Relaxed structures from a DFT study of Zr on Ta's site at the 1/2⟨111⟩ edge dislocation in Ta (Im-3m)

They can include metastable forms and reference structures, such as a clean host or a free molecule. Learned potentials proposed many of the starting structures, and made any amorphous part.

The defect in the dipole's cell (Ta413Zr), relaxed in PBEsol with the first 233 atoms held:
414
Lattice="32.7401 0 0 0.522 27.8847 -2.6796 0 0 8.0389" pbc="T T T"
Ta 11.855 17.828 -1.352
Ta 6.124 22.392 -1.351
Ta 9.01 22.459 -1.354
Ta 11.891 22.471 -1.352
Ta 3.021 26.77 -1.357
Ta 6.016 26.922 -1.368
Ta 8.977 27.024 -1.365
Ta 6.289 17.736 -1.341
Ta 9.064 17.816 -1.35
Ta 11.919 27.045 -1.347
Ta 14.866 26.98 -1.337
Ta 6.184 5.792 -0.051
Ta 9.29 5.956 -0.074
Ta 5.526 10.532 -0.064
Ta 8.22 10.731 -0.057
Ta 0.45 1.016 0.001
Ta 18.372 1.148 -0.014
Ta 3.452 1.175 -0.011
Ta 6.456 1.334 -0.024
Ta 15.372 1.312 -0.002
Ta 9.433 1.44 -0.022
Ta 12.394 1.43 0
Ta 24.4 5.441 -0.013
Ta 27.278 5.415 -0.011
Ta 30.16 5.448 -0.01
Ta 0.31 5.53 -0.017
Ta 21.514 5.519 -0.007
Ta 3.221 5.647 -0.031
Ta 18.609 5.633 0.006
Ta 15.654 5.775 0.022
Ta 32.836 10.195 -0.029
Ta 2.827 10.346 -0.049
Ta 16.301 10.52 0.037
Ta 13.612 10.721 0.035
Ta 10.917 10.816 -0.008
Ta 5.425 15.317 -0.012
Ta 8.166 15.443 -0.017
Ta 13.68 15.44 -0.005
Ta 10.923 15.487 -0.01
Ta 5.278 20.05 0.007
Ta 8.097 20.133 -0.005
Ta 13.757 20.134 -0.019
Ta 10.927 20.164 -0.012
Ta 5.075 24.625 -0.025
Ta 8.014 24.724 -0.022
Ta 13.852 24.733 -0.004
Ta 10.933 24.766 -0.014
Ta 12.561 5.95 0.053
Ta 7.46 8.271 1.176
Ta 10.058 8.4 1.231
Ta 26.304 3.124 1.326
Ta 29.222 3.143 1.336
Ta 23.382 3.18 1.318
Ta 32.152 3.226 1.341
Ta 20.44 3.291 1.316
Ta 2.375 3.358 1.334
Ta 17.459 3.445 1.331
Ta 5.379 3.523 1.317
Ta 14.437 3.62 1.349
Ta 8.407 3.675 1.308
Ta 11.422 3.705 1.332
Ta 26.337 7.727 1.329
Ta 29.168 7.74 1.324
Ta 23.509 7.775 1.338
Ta 31.992 7.807 1.313
Ta 2.052 7.918 1.29
Ta 4.8 8.064 1.252
Ta 4.556 12.866 1.307
Ta 7.261 13.045 1.297
Ta 10 13.134 1.318
Ta 7.211 17.77 1.335
Ta 9.994 17.827 1.328
Ta 12.784 17.816 1.326
Ta 4.193 22.325 1.336
Ta 7.087 22.419 1.327
Ta 9.971 22.469 1.326
Ta 12.85 22.462 1.329
Ta 4.022 26.824 1.318
Ta 15.854 26.941 1.343
Ta 7.006 26.964 1.311
Ta 9.959 27.041 1.319
Ta 12.899 27.032 1.338
Ta 20.7 7.869 1.353
Ta 17.931 8 1.388
Ta 15.235 8.176 1.435
Ta 15.479 12.982 1.357
Ta 12.756 13.113 1.352
Ta 4.455 17.65 1.35
Ta 12.629 8.385 1.503
Ta 4.202 5.692 2.644
Ta 7.202 5.856 2.614
Ta 10.363 5.958 2.646
Ta 1.011 10.242 2.645
Ta 3.728 10.404 2.624
Ta 6.424 10.602 2.617
Ta 9.121 10.777 2.63
Ta 1.449 1.067 2.677
Ta 4.454 1.229 2.664
Ta 16.371 1.258 2.674
Ta 7.45 1.376 2.654
Ta 13.385 1.398 2.68
Ta 10.42 1.453 2.664
Ta 25.359 5.426 2.667
Ta 28.238 5.42 2.67
Ta 22.477 5.488 2.669
Ta 31.122 5.47 2.668
Ta 1.277 5.566 2.659
Ta 19.581 5.592 2.681
Ta 16.645 5.724 2.694
Ta 13.601 5.907 2.734
Ta 17.199 10.456 2.713
Ta 14.51 10.66 2.716
Ta 11.815 10.803 2.696
Ta 3.613 15.205 2.676
Ta 6.336 15.366 2.664
Ta 14.595 15.405 2.675
Ta 9.084 15.467 2.664
Ta 11.843 15.481 2.672
Ta 6.216 20.083 2.682
Ta 9.04 20.15 2.671
Ta 11.871 20.161 2.666
Ta 3.096 24.533 2.661
Ta 6.058 24.664 2.655
Ta 8.988 24.746 2.66
Ta 14.828 24.707 2.678
Ta 11.906 24.763 2.67
Ta 8.321 8.349 3.827
Ta 5.696 8.124 3.917
Ta 27.276 3.122 4.009
Ta 21.424 3.248 3.995
Ta 24.357 3.154 4
Ta 30.196 3.165 4.017
Ta 0.395 3.265 4.02
Ta 3.371 3.411 4.008
Ta 18.457 3.39 4.005
Ta 6.389 3.582 3.99
Ta 15.448 3.561 4.022
Ta 9.412 3.696 3.997
Ta 12.428 3.689 4.02
Ta 27.281 7.724 4.008
Ta 0.189 7.84 3.988
Ta 21.633 7.833 4.026
Ta 24.45 7.754 4.015
Ta 30.111 7.757 4.001
Ta 2.975 7.963 3.957
Ta 10.906 8.393 4.021
Ta 2.755 12.745 3.994
Ta 5.456 12.93 3.983
Ta 8.17 13.087 3.979
Ta 10.92 13.139 4.009
Ta 13.668 13.081 4.038
Ta 5.37 17.695 4.024
Ta 8.136 17.797 4.011
Ta 10.925 17.831 4.008
Ta 13.711 17.797 4.004
Ta 5.159 22.36 4.012
Ta 8.049 22.442 4.005
Ta 13.809 22.446 4.009
Ta 10.931 22.473 4.006
Ta 2.019 26.716 4.007
Ta 5.021 26.875 3.994
Ta 16.845 26.896 4.022
Ta 7.993 26.998 3.992
Ta 10.939 27.048 4.005
Ta 13.882 27.01 4.021
Ta 18.849 7.953 4.055
Ta 16.126 8.109 4.093
Ta 13.497 8.335 4.184
Ta 17.372 1.202 5.349
Ta 5.456 1.284 5.339
Ta 8.444 1.413 5.335
Ta 26.318 5.417 5.347
Ta 29.198 5.43 5.35
Ta 23.439 5.462 5.347
Ta 32.085 5.498 5.346
Ta 2.246 5.605 5.333
Ta 5.189 5.74 5.317
Ta 8.249 5.922 5.276
Ta 1.921 10.292 5.318
Ta 4.627 10.466 5.299
Ta 7.32 10.672 5.3
Ta 10.018 10.806 5.327
Ta 7.25 15.409 5.342
Ta 10.004 15.482 5.346
Ta 12.814 20.15 5.343
Ta 9.983 20.16 5.349
Ta 4.088 24.581 5.337
Ta 7.038 24.697 5.336
Ta 9.961 24.76 5.342
Ta 32.195 0.968 5.363
Ta 2.45 1.121 5.352
Ta 11.407 1.449 5.353
Ta 14.378 1.357 5.36
Ta 20.549 5.554 5.356
Ta 17.63 5.677 5.368
Ta 14.644 5.837 5.394
Ta 11.507 5.959 5.377
Ta 18.097 10.394 5.388
Ta 15.404 10.589 5.397
Ta 12.712 10.77 5.39
Ta 4.518 15.263 5.351
Ta 12.762 15.465 5.354
Ta 4.345 20.013 5.374
Ta 7.156 20.11 5.358
Ta 12.879 24.753 5.352
Ta 9.189 8.391 6.52
Ta 3.892 8.011 6.624
Ta 6.586 8.191 6.572
Ta 25.331 3.135 6.682
Ta 28.249 3.129 6.692
Ta 22.405 3.211 6.675
Ta 31.172 3.193 6.699
Ta 1.382 3.31 6.697
Ta 19.451 3.338 6.679
Ta 4.373 3.466 6.682
Ta 16.456 3.501 6.696
Ta 7.401 3.637 6.664
Ta 10.419 3.708 6.684
Ta 13.432 3.663 6.708
Ta 25.393 7.737 6.691
Ta 28.225 7.728 6.686
Ta 22.569 7.802 6.701
Ta 31.052 7.78 6.677
Ta 1.123 7.877 6.66
Ta 19.771 7.909 6.722
Ta 3.656 12.804 6.67
Ta 6.357 12.991 6.659
Ta 14.575 13.037 6.719
Ta 9.083 13.117 6.666
Ta 11.839 13.132 6.7
Ta 17.023 8.051 6.76
Ta 14.357 8.252 6.83
Ta 11.758 8.401 6.805
Ta 25.494 17.112 -1.389
Ta 22.799 17.288 -1.402
Ta 20.105 17.486 -1.392
Ta 17.388 17.648 -1.373
Ta 14.635 17.769 -1.359
Ta 26.72 21.937 -1.351
Ta 23.563 22.05 -1.399
Ta 20.576 22.209 -1.373
Ta 17.659 22.332 -1.361
Ta 14.769 22.425 -1.351
Ta 26.807 26.444 -1.356
Ta 23.831 26.534 -1.364
Ta 20.838 26.683 -1.354
Ta 28.188 17.073 -1.325
Ta 30.888 17.218 -1.305
Ta 0.84 17.423 -1.304
Ta 3.546 17.598 -1.323
Ta 29.977 21.974 -1.289
Ta 33.024 22.151 -1.324
Ta 3.224 22.285 -1.338
Ta 29.77 26.478 -1.341
Ta 32.757 26.609 -1.345
Ta 17.84 26.846 -1.341
Ta 24.707 19.567 -0.222
Ta 22.076 19.769 -0.098
Ta 19.356 19.932 -0.061
Ta 27.273 0.843 -0.01
Ta 24.329 0.879 -0.026
Ta 30.218 0.892 0.003
Ta 21.365 0.991 -0.026
Ta 24.495 10.088 -0.008
Ta 27.283 10.055 -0.012
Ta 30.072 10.092 -0.015
Ta 21.73 10.189 0.004
Ta 18.998 10.336 0.022
Ta 27.289 14.737 -0.013
Ta 24.54 14.8 -0.039
Ta 30.038 14.8 0.018
Ta 21.825 14.959 -0.038
Ta 32.751 14.96 0.012
Ta 2.711 15.146 0.001
Ta 19.126 15.144 -0.025
Ta 16.415 15.311 -0.01
Ta 27.311 19.472 -0.019
Ta 2.493 19.926 0.038
Ta 16.573 20.052 -0.03
Ta 25.78 24.208 -0.019
Ta 28.806 24.194 -0.001
Ta 22.757 24.328 -0.026
Ta 31.829 24.313 0.002
Ta 2.101 24.481 -0.013
Ta 19.752 24.497 -0.009
Ta 16.786 24.638 0.001
Ta 32.513 19.766 0.075
Ta 29.89 19.546 0.16
Ta 26.363 12.401 1.326
Ta 29.123 12.419 1.334
Ta 23.61 12.477 1.321
Ta 31.871 12.524 1.331
Ta 20.882 12.623 1.33
Ta 1.853 12.686 1.319
Ta 18.178 12.796 1.345
Ta 26.391 17.055 1.299
Ta 23.692 17.219 1.273
Ta 21.004 17.423 1.282
Ta 18.297 17.597 1.3
Ta 15.557 17.735 1.317
Ta 27.9 21.929 1.343
Ta 24.564 22.022 1.26
Ta 21.557 22.162 1.301
Ta 18.628 22.295 1.316
Ta 15.731 22.397 1.327
Ta 27.793 26.44 1.334
Ta 24.827 26.495 1.315
Ta 30.763 26.516 1.341
Ta 21.836 26.63 1.321
Ta 1.019 26.662 1.332
Ta 18.837 26.793 1.334
Ta 29.081 17.108 1.369
Ta 31.783 17.287 1.378
Ta 1.737 17.487 1.372
Ta 31.022 22.042 1.374
Ta 1.27 22.198 1.351
Zr 25.585 19.565 2.495
Ta 25.45 14.765 2.648
Ta 22.726 14.898 2.639
Ta 22.924 19.694 2.552
Ta 20.265 19.882 2.611
Ta 17.505 20.015 2.642
Ta 23.77 24.28 2.65
Ta 28.252 0.849 2.676
Ta 22.356 0.947 2.652
Ta 25.311 0.857 2.657
Ta 31.205 0.927 2.684
Ta 19.37 1.094 2.661
Ta 22.648 10.149 2.679
Ta 25.422 10.068 2.67
Ta 28.213 10.059 2.668
Ta 30.997 10.12 2.661
Ta 19.904 10.283 2.695
Ta 28.207 14.748 2.681
Ta 30.945 14.844 2.699
Ta 0.91 15.024 2.688
Ta 20.025 15.083 2.65
Ta 17.321 15.258 2.665
Ta 0.666 19.826 2.743
Ta 3.417 19.973 2.705
Ta 14.697 20.111 2.658
Ta 26.795 24.189 2.66
Ta 29.809 24.217 2.688
Ta 20.748 24.443 2.666
Ta 32.833 24.368 2.678
Ta 17.77 24.595 2.679
Ta 28.175 19.465 2.781
Ta 30.747 19.626 2.809
Ta 24.526 12.443 4.001
Ta 27.284 12.396 4.009
Ta 30.041 12.446 4.013
Ta 21.788 12.57 4.006
Ta 32.781 12.573 4.008
Ta 19.078 12.738 4.02
Ta 16.379 12.921 4.033
Ta 24.59 17.147 3.971
Ta 27.291 17.063 4.017
Ta 21.904 17.356 3.96
Ta 2.639 17.545 4.043
Ta 19.203 17.542 3.975
Ta 16.474 17.694 3.992
Ta 25.665 21.999 4.005
Ta 22.569 22.103 3.967
Ta 32.024 22.101 4.046
Ta 2.25 22.242 4.027
Ta 19.601 22.255 3.992
Ta 16.694 22.366 4.003
Ta 25.821 26.465 3.995
Ta 28.781 26.454 4.018
Ta 22.836 26.578 3.997
Ta 31.756 26.557 4.019
Ta 19.837 26.738 4.01
Ta 29.988 17.157 4.053
Ta 32.681 17.357 4.059
Ta 28.897 21.931 4.069
Ta 23.835 19.624 5.203
Ta 26.292 0.846 5.343
Ta 23.343 0.909 5.332
Ta 20.369 1.04 5.337
Ta 26.352 10.057 5.348
Ta 29.143 10.072 5.346
Ta 31.918 10.154 5.336
Ta 26.365 14.749 5.338
Ta 23.628 14.841 5.319
Ta 20.923 15.023 5.326
Ta 18.223 15.201 5.34
Ta 26.452 19.5 5.273
Ta 21.175 19.83 5.279
Ta 18.433 19.976 5.312
Ta 15.637 20.084 5.334
Ta 24.775 24.24 5.335
Ta 21.752 24.384 5.339
Ta 29.235 0.868 5.359
Ta 23.57 10.116 5.355
Ta 20.814 10.234 5.368
Ta 29.125 14.769 5.371
Ta 31.849 14.899 5.375
Ta 1.811 15.086 5.364
Ta 15.506 15.361 5.352
Ta 1.576 19.878 5.409
Ta 27.794 24.183 5.35
Ta 30.814 24.256 5.368
Ta 1.101 24.425 5.352
Ta 18.757 24.548 5.355
Ta 15.804 24.675 5.359
Ta 29.024 19.493 5.516
Ta 31.625 19.698 5.457
Ta 25.444 12.417 6.682
Ta 28.204 12.403 6.69
Ta 22.698 12.522 6.683
Ta 30.957 12.48 6.692
Ta 0.948 12.628 6.683
Ta 19.98 12.68 6.695
Ta 17.278 12.857 6.708

The defect in the dipole's cell (Ta413Zr), relaxed in PBEsol with the first 234 atoms held:
414
Lattice="32.7401 0 0 0.522 27.8847 -2.6796 0 0 8.0389" pbc="T T T"
Ta 11.855 17.828 -1.352
Ta 14.636 17.769 -1.359
Ta 14.77 22.425 -1.352
Ta 9.01 22.459 -1.354
Ta 11.891 22.471 -1.352
Ta 6.016 26.922 -1.368
Ta 8.977 27.024 -1.365
Ta 6.289 17.736 -1.341
Ta 9.064 17.816 -1.35
Ta 11.919 27.045 -1.347
Ta 14.866 26.98 -1.337
Ta 6.184 5.792 -0.051
Ta 9.29 5.956 -0.074
Ta 5.526 10.532 -0.064
Ta 8.22 10.731 -0.057
Ta 18.372 1.148 -0.014
Ta 3.452 1.175 -0.011
Ta 6.456 1.334 -0.024
Ta 15.372 1.312 -0.002
Ta 9.433 1.44 -0.022
Ta 12.394 1.43 0
Ta 24.4 5.441 -0.013
Ta 27.278 5.415 -0.011
Ta 30.16 5.448 -0.01
Ta 0.31 5.53 -0.017
Ta 21.514 5.519 -0.007
Ta 3.221 5.647 -0.031
Ta 18.609 5.633 0.006
Ta 15.654 5.775 0.022
Ta 24.496 10.09 -0.008
Ta 27.282 10.057 -0.012
Ta 30.071 10.093 -0.016
Ta 21.73 10.191 0.004
Ta 32.836 10.195 -0.029
Ta 2.827 10.346 -0.049
Ta 18.999 10.337 0.022
Ta 16.301 10.52 0.037
Ta 13.612 10.721 0.035
Ta 10.917 10.816 -0.008
Ta 5.425 15.317 -0.012
Ta 16.416 15.313 -0.011
Ta 8.166 15.443 -0.017
Ta 13.68 15.44 -0.005
Ta 10.923 15.487 -0.01
Ta 8.097 20.133 -0.005
Ta 13.757 20.134 -0.019
Ta 16.574 20.053 -0.031
Ta 10.927 20.164 -0.012
Ta 8.014 24.724 -0.022
Ta 13.852 24.733 -0.004
Ta 10.933 24.766 -0.014
Ta 12.561 5.95 0.053
Ta 7.46 8.271 1.176
Ta 10.058 8.4 1.231
Ta 20.44 3.291 1.316
Ta 2.375 3.358 1.334
Ta 17.459 3.445 1.331
Ta 5.379 3.523 1.317
Ta 14.437 3.62 1.349
Ta 8.407 3.675 1.308
Ta 11.422 3.705 1.332
Ta 26.337 7.727 1.329
Ta 29.168 7.74 1.324
Ta 23.509 7.775 1.338
Ta 31.992 7.807 1.313
Ta 2.052 7.918 1.29
Ta 4.8 8.064 1.252
Ta 20.884 12.626 1.33
Ta 1.853 12.686 1.319
Ta 18.179 12.797 1.345
Ta 4.556 12.866 1.307
Ta 7.261 13.045 1.297
Ta 10 13.134 1.318
Ta 15.557 17.735 1.316
Ta 7.211 17.77 1.335
Ta 9.994 17.827 1.328
Ta 12.784 17.816 1.326
Ta 7.087 22.419 1.327
Ta 15.732 22.398 1.326
Ta 9.971 22.469 1.326
Ta 12.85 22.462 1.329
Ta 15.854 26.941 1.343
Ta 7.006 26.964 1.311
Ta 9.959 27.041 1.319
Ta 12.899 27.032 1.338
Ta 20.7 7.869 1.353
Ta 17.931 8 1.388
Ta 15.235 8.176 1.435
Ta 15.479 12.982 1.357
Ta 12.756 13.113 1.352
Ta 12.629 8.385 1.503
Ta 4.202 5.692 2.644
Ta 7.202 5.856 2.614
Ta 10.363 5.958 2.646
Ta 1.011 10.242 2.645
Ta 3.728 10.404 2.624
Ta 6.424 10.602 2.617
Ta 9.121 10.777 2.63
Ta 4.454 1.229 2.664
Ta 16.371 1.258 2.674
Ta 7.45 1.376 2.654
Ta 13.385 1.398 2.68
Ta 10.42 1.453 2.664
Ta 25.359 5.426 2.667
Ta 28.238 5.42 2.67
Ta 22.477 5.488 2.669
Ta 31.122 5.47 2.668
Ta 1.277 5.566 2.659
Ta 19.581 5.592 2.681
Ta 16.645 5.724 2.694
Ta 13.601 5.907 2.734
Ta 25.423 10.071 2.669
Ta 28.213 10.061 2.667
Ta 30.996 10.12 2.661
Ta 22.649 10.151 2.679
Ta 19.905 10.285 2.695
Ta 17.199 10.456 2.713
Ta 14.51 10.66 2.716
Ta 11.815 10.803 2.696
Ta 17.322 15.259 2.665
Ta 6.336 15.366 2.664
Ta 14.595 15.405 2.675
Ta 9.084 15.467 2.664
Ta 11.843 15.481 2.672
Ta 9.04 20.15 2.671
Ta 14.699 20.112 2.657
Ta 11.871 20.161 2.666
Ta 8.988 24.746 2.66
Ta 14.828 24.707 2.678
Ta 11.906 24.763 2.67
Ta 8.321 8.349 3.827
Ta 5.696 8.124 3.917
Ta 3.371 3.411 4.008
Ta 18.457 3.39 4.005
Ta 6.389 3.582 3.99
Ta 15.448 3.561 4.022
Ta 9.412 3.696 3.997
Ta 12.428 3.689 4.02
Ta 27.281 7.724 4.008
Ta 0.189 7.84 3.988
Ta 21.633 7.833 4.026
Ta 24.45 7.754 4.015
Ta 30.111 7.757 4.001
Ta 2.975 7.963 3.957
Ta 10.906 8.393 4.021
Ta 2.755 12.745 3.994
Ta 19.079 12.739 4.021
Ta 5.456 12.93 3.983
Ta 16.379 12.921 4.033
Ta 8.17 13.087 3.979
Ta 10.92 13.139 4.009
Ta 13.668 13.081 4.038
Ta 16.476 17.695 3.991
Ta 8.136 17.797 4.011
Ta 10.925 17.831 4.008
Ta 13.711 17.797 4.004
Ta 8.049 22.442 4.005
Ta 13.809 22.446 4.009
Ta 10.931 22.473 4.006
Ta 16.845 26.896 4.022
Ta 7.993 26.998 3.992
Ta 10.939 27.048 4.005
Ta 13.882 27.01 4.021
Ta 18.849 7.953 4.055
Ta 16.126 8.109 4.093
Ta 13.497 8.335 4.184
Ta 17.372 1.202 5.349
Ta 5.456 1.284 5.339
Ta 8.444 1.413 5.335
Ta 26.318 5.417 5.347
Ta 29.198 5.43 5.35
Ta 23.439 5.462 5.347
Ta 32.085 5.498 5.346
Ta 2.246 5.605 5.333
Ta 5.189 5.74 5.317
Ta 8.249 5.922 5.276
Ta 26.352 10.06 5.348
Ta 29.143 10.073 5.346
Ta 31.918 10.155 5.336
Ta 1.921 10.292 5.318
Ta 4.627 10.466 5.299
Ta 7.32 10.672 5.3
Ta 10.018 10.806 5.327
Ta 18.225 15.203 5.339
Ta 7.25 15.409 5.342
Ta 10.004 15.482 5.346
Ta 12.814 20.15 5.343
Ta 15.638 20.085 5.333
Ta 9.983 20.16 5.349
Ta 7.038 24.697 5.336
Ta 9.961 24.76 5.342
Ta 11.407 1.449 5.353
Ta 14.378 1.357 5.36
Ta 20.549 5.554 5.356
Ta 17.63 5.677 5.368
Ta 14.644 5.837 5.394
Ta 11.507 5.959 5.377
Ta 23.571 10.117 5.355
Ta 20.815 10.236 5.369
Ta 18.097 10.394 5.388
Ta 15.404 10.589 5.397
Ta 12.712 10.77 5.39
Ta 4.518 15.263 5.351
Ta 15.508 15.362 5.352
Ta 12.762 15.465 5.354
Ta 7.156 20.11 5.358
Ta 15.805 24.675 5.359
Ta 12.879 24.753 5.352
Ta 9.189 8.391 6.52
Ta 3.892 8.011 6.624
Ta 6.586 8.191 6.572
Ta 1.382 3.31 6.697
Ta 19.451 3.338 6.679
Ta 4.373 3.466 6.682
Ta 16.456 3.501 6.696
Ta 7.401 3.637 6.664
Ta 10.419 3.708 6.684
Ta 13.432 3.663 6.708
Ta 25.393 7.737 6.691
Ta 28.225 7.728 6.686
Ta 22.569 7.802 6.701
Ta 31.052 7.78 6.677
Ta 1.123 7.877 6.66
Ta 19.771 7.909 6.722
Ta 19.98 12.682 6.695
Ta 3.656 12.804 6.67
Ta 17.279 12.858 6.708
Ta 6.357 12.991 6.659
Ta 14.575 13.037 6.719
Ta 9.083 13.117 6.666
Ta 11.839 13.132 6.7
Ta 17.023 8.051 6.76
Ta 14.357 8.252 6.83
Ta 11.758 8.401 6.805
Ta 25.496 17.117 -1.392
Ta 22.804 17.303 -1.398
Ta 20.113 17.492 -1.389
Ta 17.392 17.649 -1.372
Ta 26.63 21.9 -1.435
Ta 23.525 22.064 -1.391
Ta 20.563 22.209 -1.371
Ta 17.655 22.331 -1.359
Ta 6.126 22.392 -1.35
Ta 26.802 26.436 -1.357
Ta 23.827 26.533 -1.359
Ta 20.832 26.688 -1.351
Ta 3.023 26.772 -1.359
Ta 28.194 17.054 -1.336
Ta 30.894 17.212 -1.308
Ta 0.842 17.424 -1.307
Ta 3.548 17.599 -1.325
Ta 29.997 21.969 -1.295
Ta 33.037 22.153 -1.327
Ta 3.23 22.287 -1.34
Ta 29.769 26.483 -1.345
Ta 32.758 26.609 -1.346
Ta 17.837 26.848 -1.34
Ta 24.731 19.576 -0.172
Ta 27.31 19.43 -0.058
Ta 22.088 19.779 -0.084
Ta 19.36 19.93 -0.055
Ta 27.271 0.839 -0.01
Ta 24.329 0.877 -0.025
Ta 30.217 0.89 0.002
Ta 0.45 1.017 -0.001
Ta 21.364 0.994 -0.024
Ta 27.285 14.735 -0.016
Ta 24.537 14.805 -0.042
Ta 30.04 14.792 0.016
Ta 21.827 14.968 -0.035
Ta 32.754 14.959 0.01
Ta 2.713 15.145 0
Ta 19.127 15.146 -0.025
Ta 2.497 19.927 0.034
Ta 5.281 20.05 0.006
Ta 25.766 24.198 -0.031
Ta 28.815 24.232 -0.022
Ta 22.742 24.334 -0.02
Ta 31.83 24.314 -0.002
Ta 2.105 24.485 -0.016
Ta 19.742 24.5 -0.006
Ta 5.077 24.626 -0.025
Ta 16.782 24.639 0.001
Ta 32.517 19.767 0.066
Ta 29.898 19.526 0.164
Ta 26.304 3.125 1.326
Ta 29.222 3.143 1.335
Ta 23.383 3.181 1.318
Ta 32.152 3.227 1.34
Ta 26.361 12.402 1.323
Ta 29.123 12.415 1.331
Ta 23.609 12.482 1.321
Ta 31.872 12.522 1.33
Ta 26.394 17.067 1.299
Ta 23.697 17.235 1.281
Ta 21.01 17.431 1.286
Ta 4.457 17.649 1.349
Ta 18.303 17.6 1.302
Zr 27.804 21.91 1.342
Ta 24.521 22 1.279
Ta 1.281 22.199 1.348
Ta 21.54 22.164 1.307
Ta 4.196 22.325 1.335
Ta 18.621 22.292 1.317
Ta 27.789 26.436 1.329
Ta 24.82 26.497 1.317
Ta 30.761 26.517 1.338
Ta 21.831 26.635 1.325
Ta 1.019 26.664 1.33
Ta 4.023 26.825 1.318
Ta 18.835 26.795 1.336
Ta 29.092 17.089 1.361
Ta 31.79 17.285 1.377
Ta 1.741 17.486 1.368
Ta 31.059 22.042 1.369
Ta 25.588 19.498 2.492
Ta 25.447 14.768 2.642
Ta 22.727 14.908 2.642
Ta 22.979 19.718 2.58
Ta 20.277 19.883 2.614
Ta 17.507 20.014 2.644
Ta 22.357 0.948 2.653
Ta 25.31 0.858 2.656
Ta 28.25 0.851 2.677
Ta 31.205 0.929 2.684
Ta 1.45 1.068 2.676
Ta 19.37 1.096 2.662
Ta 28.206 14.74 2.676
Ta 30.948 14.839 2.697
Ta 0.912 15.024 2.685
Ta 20.027 15.087 2.651
Ta 3.614 15.204 2.676
Ta 0.672 19.826 2.734
Ta 3.418 19.972 2.703
Ta 6.217 20.082 2.682
Ta 26.754 24.224 2.68
Ta 29.806 24.214 2.69
Ta 23.748 24.282 2.655
Ta 20.736 24.449 2.67
Ta 32.838 24.369 2.674
Ta 3.1 24.535 2.66
Ta 17.765 24.596 2.679
Ta 6.06 24.665 2.655
Ta 28.168 19.432 2.768
Ta 30.749 19.626 2.812
Ta 27.276 3.124 4.009
Ta 21.424 3.249 3.995
Ta 24.358 3.156 4
Ta 30.196 3.166 4.017
Ta 0.394 3.266 4.02
Ta 24.524 12.447 4
Ta 27.282 12.396 4.005
Ta 30.042 12.443 4.012
Ta 21.788 12.574 4.006
Ta 32.783 12.573 4.007
Ta 27.291 17.045 4
Ta 24.594 17.171 3.964
Ta 29.992 17.15 4.049
Ta 21.908 17.369 3.963
Ta 2.641 17.545 4.041
Ta 19.209 17.548 3.976
Ta 5.371 17.695 4.023
Ta 25.583 21.942 3.955
Ta 22.525 22.118 3.981
Ta 32.044 22.102 4.041
Ta 2.257 22.244 4.025
Ta 19.588 22.252 3.992
Ta 5.162 22.36 4.011
Ta 16.691 22.365 4.003
Ta 28.775 26.444 4.015
Ta 25.81 26.469 4.001
Ta 22.83 26.583 4.002
Ta 31.757 26.556 4.016
Ta 2.02 26.717 4.005
Ta 19.833 26.741 4.013
Ta 5.022 26.876 3.994
Ta 32.685 17.356 4.056
Ta 28.961 21.91 4.109
Ta 26.459 19.462 5.207
Ta 23.862 19.649 5.228
Ta 26.293 0.846 5.34
Ta 23.343 0.912 5.332
Ta 20.368 1.044 5.338
Ta 26.363 14.746 5.333
Ta 23.63 14.853 5.318
Ta 20.927 15.029 5.328
Ta 21.187 19.834 5.284
Ta 18.436 19.974 5.315
Ta 24.759 24.231 5.328
Ta 27.784 24.165 5.348
Ta 1.106 24.428 5.348
Ta 21.734 24.393 5.345
Ta 4.092 24.583 5.336
Ta 29.235 0.867 5.36
Ta 32.194 0.968 5.362
Ta 2.45 1.122 5.352
Ta 29.126 14.76 5.366
Ta 31.851 14.897 5.373
Ta 1.812 15.085 5.362
Ta 1.58 19.879 5.405
Ta 4.348 20.013 5.372
Ta 30.815 24.254 5.366
Ta 18.75 24.55 5.357
Ta 29.027 19.478 5.519
Ta 31.626 19.701 5.451
Ta 25.331 3.135 6.682
Ta 28.249 3.129 6.692
Ta 22.405 3.213 6.675
Ta 31.172 3.193 6.698
Ta 25.441 12.419 6.68
Ta 28.203 12.4 6.688
Ta 22.697 12.526 6.682
Ta 30.958 12.479 6.691
Ta 0.95 12.627 6.683
